MoN (Pnma, no. 62), P hopping between interstitial positions, host N pushed off its site and replaced by P in the relaxed initial state by PBEsol on rescaled r2SCAN geometries (remark: not checked against measurements; the small cell strains the interstitial, raising its energy; the small cell strains the saddle, raising its energy; a lower path may have been missed; reaching this path from the most stable site may cost more) => activation energy for migration in the (100) plane neglecting zero-point energy 3.38 eV, migration energy E_m within the (100) plane including r2SCAN ZPE 3.37 eV